Computed values

[PBE+D3] monoclinic Cd3 S1 Se2 Te1 Zn1 (Cm, monoclinic) (remark: doubtful: it includes the strain energy of another functional's geometry): energy of mixing from Zn4TeSe2S and Cd4TeSe2S in the P-42m structure = 6.592 meV/atom